Crystal, Symmetry, Functional, Result
AgLiTe₃Th, Cmcm, r2SCAN+rVV10, mean Bader atomic volume of lithium 5.0 Å³; mean Bader atomic volume of silver 22.1 Å³; mean Bader atomic volume of thorium 23.4 Å³; mean Bader atomic volume of tellurium 43.3 Å³
AuCeFrS₃, Cmcm, r2SCAN+rVV10, ΔEf -1.48 eV/atom
Hf₂IrRh, Cmcm, r²SCAN, ε2 at 0.5 eV excluding the intraband (Drude) term 42; ε2 at 0.75 eV excluding the intraband (Drude) term 33; ε2 at 1 eV excluding the intraband (Drude) term 28; ε2 at 1.25 eV excluding the intraband (Drude) term 27; ε2 at 1.5 eV excluding the intraband (Drude) term 25; ε2 at 2 eV excluding the intraband (Drude) term 20
Rb₂Re₃S₆, C2/c, r²SCAN, cell volume per atom 23.0 Å³/atom